At the DFT-r2SCAN level, Ga2N in I41/amd, tetragonal shows a D_calc of 6.625 g/cc, a mean nearest-neighbour distance of 1.991 angstrom, a lattice constant a of 4.579 angstrom, a unit-cell edge length c of 7.339 angstrom and an avg. NN distance at the Ga site (3 neighbors) of 2.194 angstrom.

According to r²SCAN+D3(BJ), Sc2LaF3At6 in Cm, monoclinic has a D_calc of 7.386 g/cc, a mean nearest-neighbour distance of 2.699 angstrom, a lattice constant a of 7.056 angstrom, a lattice parameter b of 12.24 angstrom, a unit-cell edge length c of 8.384 angstrom and a conventional unit cell angle β of 106.3 degrees.

According to DFT-r2SCAN, Mg3Cd3Se5Te in P3m1, trigonal has a D_calc of 4.496 g/cc, a mean nearest-neighbour distance of 2.620 angstrom, a lattice constant a of 4.338 angstrom, a unit-cell edge length c of 21.14 angstrom and an avg. NN distance at the Mg site (4 neighbors) of 2.633 angstrom.

At the DFT-r2SCAN level, BiAlGaSb in Cc, monoclinic shows a D_calc of 5.800 g/cc, a mean nearest-neighbour distance of 2.688 angstrom, a lattice constant a of 8.848 angstrom, a lattice parameter b of 8.848 angstrom, a unit-cell edge length c of 7.658 angstrom and a conventional unit cell angle β of 125.3 degrees.

According to DFT-HSE06, VCu2LiS3Se in Cm, monoclinic has a D_calc of 3.297 g/cc, a mean nearest-neighbour distance of 2.249 angstrom, a lattice constant a of 7.666 angstrom, a lattice parameter b of 7.823 angstrom, a unit-cell edge length c of 6.053 angstrom and a conventional unit cell angle β of 92.04 degrees.

At the DFT-r2SCAN level, Y2ZrO3 in I4/mmm shows a D_calc of 6.583 g/cc, a mean nearest-neighbour distance of 2.308 angstrom, a lattice constant a of 3.341 angstrom, a unit-cell edge length c of 14.32 angstrom and an avg. NN distance at the O site (6 neighbors) of 2.378 angstrom.

At the DFT-PBEsol level, Cu5Fe4 in I4/mmm, tetragonal shows a D_calc of 8.806 g/cc, a mean nearest-neighbour distance of 2.445 angstrom, a lattice constant a of 7.983 angstrom, a unit-cell edge length c of 3.202 angstrom and an avg. NN distance at the Cu site (12 neighbors) of 2.545 angstrom.

According to DFT-r2SCAN, Au3Cd2Si in R-3m, rhombohedral has a D_calc of 12.67 g/cc, a mean nearest-neighbour distance of 2.702 angstrom, a lattice constant a of 5.668 angstrom, a unit-cell edge length c of 11.93 angstrom and an avg. NN distance at the Au site (12 neighbors) of 2.937 angstrom.

At the DFT-PBEsol level, CuAu2PdIn in P3m1 shows a D_calc of 12.75 g/cc, a mean nearest-neighbour distance of 2.600 angstrom, a lattice constant a of 4.334 angstrom, a unit-cell edge length c of 5.432 angstrom and an avg. NN distance at the Pd site (8 neighbors) of 2.802 angstrom.

According to DFT-r2SCAN, AuRbKBr3F in Pm, monoclinic has a D_calc of 4.564 g/cc, a mean nearest-neighbour distance of 2.538 angstrom, a lattice constant a of 7.145 angstrom, a lattice parameter b of 4.063 angstrom, a unit-cell edge length c of 7.386 angstrom and a conventional unit cell angle β of 100.1 degrees.

According to DFT-PBEsol, Al4AuAgCa6 in I4/mmm, tetragonal has a D_calc of 3.726 g/cc, a mean nearest-neighbour distance of 3.133 angstrom, a lattice constant a of 5.156 angstrom, a unit-cell edge length c of 21.90 angstrom and an avg. NN distance at the Al site (14 neighbors) of 3.378 angstrom.

At the DFT-r2SCAN level, Ni2La2SiAs in P-6m2, hexagonal shows a D_calc of 6.686 g/cc, a mean nearest-neighbour distance of 2.636 angstrom, a lattice constant a of 4.104 angstrom, a unit-cell edge length c of 8.481 angstrom and an avg. NN distance at the Si site (3 neighbors) of 2.370 angstrom.

At the DFT-r2SCAN level, Fe2CoNiPd4P4 in I-42m shows a D_calc of 8.601 g/cc, a mean nearest-neighbour distance of 2.225 angstrom, a lattice constant a of 5.089 angstrom, a unit-cell edge length c of 11.61 angstrom, an average distance from Co to its 4 nearest neighbors of 2.166 angstrom and an average distance from Ni to its 4 nearest neighbors of 2.232 angstrom.

According to rVV10, ErHBr2 in P63/mmc, hexagonal has a D_calc of 6.173 g/cc, a mean nearest-neighbour distance of 2.577 angstrom, a lattice constant a of 3.845 angstrom and an avg. NN distance at the Er site (3 neighbors) of 2.220 angstrom.

At the DFT-r2SCAN level, V3CN2 in Ima2, orthorhombic shows a D_calc of 5.690 g/cc, a mean nearest-neighbour distance of 1.928 angstrom, a lattice constant a of 5.388 angstrom, a lattice parameter b of 8.481 angstrom, a unit-cell edge length c of 4.927 angstrom and a d_avg (V site to first-shell neighbours) of 2.007 angstrom.

According to DFT-r2SCAN, LaNbO4 in I41/a has a D_calc of 5.799 g/cc, a mean nearest-neighbour distance of 1.974 angstrom, a lattice constant a of 5.403 angstrom, a unit-cell edge length c of 11.61 angstrom and an average distance from La to its 8 nearest neighbors of 2.507 angstrom. In experiments on LaNbO4 (monoclinic, C2/c), the density is 5.906 g/cm³ (powder, X-ray density, XRD unit cell).

At the DFT-r2SCAN level, FePSe in Pmn21, orthorhombic shows a D_calc of 6.169 g/cc, a mean nearest-neighbour distance of 2.275 angstrom, a lattice constant a of 3.238 angstrom, a lattice parameter b of 4.839 angstrom, a unit-cell edge length c of 5.696 angstrom and an avg. NN distance at the Fe site (6 neighbors) of 2.321 angstrom. Measurements on FePSe (arsenopyrite type, P21/c) find a density of 6.2 g/cm³ (298 K, X-ray density).

At the DFT-r2SCAN level, dimagnesium silicate in Fd-3m, cubic (-1.2% biaxial strain in the (001) plane) shows a D_calc of 3.625 g/cc, a mean nearest-neighbour distance of 1.767 angstrom, a minimum distance from Mg to its nearest neighbors of 2.039 angstrom, a longest Mg–X distance (X = first-shell neighbor) of 2.075 angstrom and a lattice strain Δd/d0 of the (001) planes of 0.816 %. Measurements on unstrained Mg2SiO4 (ringwoodite, Fd-3m) find a density of 3.56 g/cm³ (calculated (X-ray) density, Mg end-member).

At the DFT-r2SCAN level, Cd3YLa2 in P-3m1, trigonal shows a D_calc of 6.702 g/cc, a mean nearest-neighbour distance of 3.294 angstrom, a lattice constant a of 5.482 angstrom, a unit-cell edge length c of 6.701 angstrom, an average distance from La to its 8 nearest neighbors of 3.355 angstrom and an average distance from Y to its 8 nearest neighbors of 3.357 angstrom.

According to DFT-PBEsol, BaAg3Ge in I4mm has a D_calc of 7.713 g/cc, a mean nearest-neighbour distance of 2.751 angstrom, a lattice constant a of 4.763 angstrom, a unit-cell edge length c of 10.13 angstrom and an avg. NN distance at the Ge site (5 neighbors) of 2.585 angstrom.

According to DFT-r2SCAN, WZnBa2S6 in Fm-3m, cubic has a D_calc of 5.223 g/cc, a mean nearest-neighbour distance of 2.596 angstrom, a lattice constant a of 9.693 angstrom and an avg. NN distance at the S site (2 neighbors) of 2.423 angstrom.

At the r²SCAN+rVV10 level, ordered HfSSe0.5Te0.5 in P3m1, trigonal shows a D_calc of 6.924 g/cc, a mean nearest-neighbour distance of 2.620 angstrom, a lattice constant a of 3.738 angstrom, a unit-cell edge length c of 12.44 angstrom and a d_avg (Hf site to first-shell neighbours) of 2.587 angstrom.

According to DFT-r2SCAN, HgZn2Te3 in I212121, orthorhombic has a D_calc of 7.129 g/cc, a mean nearest-neighbour distance of 2.721 angstrom, a lattice constant a of 4.448 angstrom, a lattice parameter b of 7.528 angstrom, a unit-cell edge length c of 19.87 angstrom and an average distance from Zn to its 4 nearest neighbors of 2.707 angstrom.

At the DFT-r2SCAN level, Cu6ZnSi in P-6m2, hexagonal shows a D_calc of 8.407 g/cc, a mean nearest-neighbour distance of 2.537 angstrom, a lattice constant a of 5.107 angstrom, a unit-cell edge length c of 4.152 angstrom and an avg. NN distance at the Zn site (12 neighbors) of 2.553 angstrom.